First-principles data

compound	space group	method	crystal density [g/cm^3]	decomposition energy ΔE_d (compound minus competing phases) [meV/atom]	cohesive energy [eV atom⁻¹]	experiment
lambda-O₅Ta₂	Pbam, no. 55	r²SCAN	8.51	22	7.37	O5Ta2 (rhombic): density 8.2 g/cm³, cohesive energy 7.1745 eV per atom (0 K)